r²SCAN gives N4 Sc1 Zr3 (Cmmm) an electron-phonon mass enhancement parameter λ of 0.661 and an electron mean free path λ (300 K) of 5.654 nm.
r²SCAN gives Ir3 Mo1 (Pm-3m) an electron-phonon mass enhancement parameter λ of 0.509 and an electron mean free path λ (300 K) of 5.167 nm.
r²SCAN gives Al3 Ru1 (Pm-3n) an electron-phonon mass enhancement parameter λ of 0.352 and an electron mean free path λ (300 K) of 8.944 nm.
GGA-PBEsol gives Cu5 Nb1 (F-43m) (remark: doubtful) an electron-phonon mass enhancement parameter λ of 0.261 and an electron mean free path λ (300 K) of 4.811 nm.
r²SCAN predicts that Rh3 Sb1 (Pm-3m) has an electron-phonon mass enhancement parameter λ of 0.192 and an electron mean free path λ (300 K) of 10.83 nm.
GGA-PBEsol gives Al1 Mg1 Y2 (Fm-3m) an electron-phonon mass enhancement parameter λ of 0.204 and an electron mean free path λ (300 K) of 7.212 nm.
GGA-PBEsol predicts that Al1 Si1 Ti1 (Cmcm) (same cell size and shape as TiGaSi) has an electron-phonon mass enhancement parameter λ of 0.368 and an electron mean free path λ (300 K) of 7.221 nm.
GGA-PBEsol predicts that Sc1 Y2 (Cmcm) has an electron-phonon mass enhancement parameter λ of 0.625 and an electron mean free path λ (300 K) of 1.848 nm.
GGA-PBEsol predicts that MAX-phase Ti<sub>2</sub>AlN (strained +1.12% in shear between [0001] and [11-20]) has an electron-phonon mass enhancement parameter λ of 0.267 and an electron mean free path λ (300 K) of 8.551 nm.
GGA-PBEsol predicts that Hf2RuRh (Fm-3m) has an electron-phonon mass enhancement parameter λ of 0.538 and an electron mean free path λ (300 K) of 5.093 nm.
r²SCAN predicts that Cu1 Ni1 Ru2 (Pmm2) has an electron-phonon mass enhancement parameter λ of 0.339 and an electron mean free path λ (300 K) of 5.899 nm.
GGA-PBEsol gives Au2AgIn (P4/mmm) (remark: doubtful) an electron-phonon mass enhancement parameter λ of 0.477.
GGA-PBEsol predicts that face-centered cubic Ir (uniaxial [110] strain of +1.6%) has an electron-phonon mass enhancement parameter λ of 0.408 and an electron mean free path λ (300 K) of 8.791 nm. Experimentally, unstrained Ir (Fm-3m) has an electron–phonon coupling constant of 0.34 (by McMillan's formula).
GGA-PBEsol gives Au (Fm-3m) (+3% uniaxial strain along [110]) an electron-phonon mass enhancement parameter λ of 0.174 and an electron mean free path λ (300 K) of 35.42 nm. Experiment gives unstrained Au (Fm-3m) an electron–phonon coupling constant of 0.13 (femtosecond pump-probe reflectivity).
r²SCAN gives HfTiMoNi (F-43m) an electron-phonon mass enhancement parameter λ of 0.133 and an electron mean free path λ (300 K) of 13.88 nm.
r²SCAN predicts that Co1 Si1 Zn1 (P2<sub>1</sub>/m) has an electron-phonon mass enhancement parameter λ of 0.249 and an electron mean free path λ (300 K) of 8.402 nm.